{"compound": "HfTaSi2", "space_group": "P4/mmm", "method": "PET-OMat-S (machine-learned potential)", "formation energy from the elements [eV per atom]": -0.30}
{"compound": "InAl2BP4", "space_group": "P3m1", "system": "+1.5% [0001] uniaxial strain", "method": "r2SCAN meta-GGA", "unit-cell parameter a [Å]": 3.761, "c lattice constant [Å]": 12.87, "ρ_calc [g/cm³]": 3.196, "mean NN distance [Å]": 2.263, "d_min(Al–first shell) [Å]": 2.339, "longest Al bond length in the first coordination shell [Å]": 2.406}
{"compound": "CrI2 (chromium(II) iodide)", "space_group": "P21", "method": "TPSS", "magnetization M [μB/atom]": 0.00}
{"compound": "W2Se3Te", "system": "nanosheet", "method": "r2SCAN meta-GGA", "remark": "doubtful", "electron affinity χ [eV]": 3.86}
{"compound": "CdZn4S4Se", "space_group": "R3m", "system": "+0.75% isotropic strain within the (0001) plane", "method": "DFT (PBE)", "computed band gap Eg [eV]": 1.45}
{"compound": "Ta2Se8I", "space_group": "I422", "system": "-0.8% isotropic strain within the (001) plane", "method": "PET-OMat-S (machine-learned potential)", "energy relative to the unstrained structure [meV per atom]": 0.371, "half-trace of the in-plane stress tensor (compression negative) [GPa]": -0.270}
{"compound": "β-tin", "measured": "highest zone-centre phonon = 132.5 cm⁻¹ (β-Sn, Γ5 mode, neutron scattering)", "method": "rev-vdW-DF2", "remark": "without LO-TO splitting", "maximum zone-center phonon frequency (no LO-TO splitting) [cm-1]": 113}
{"compound": "MnAl (manganese aluminum)", "space_group": "Pm-3m", "system": "constrained to the MnRh lattice", "method": "DFT-LDA", "magnetization M [μB/atom]": 0.91}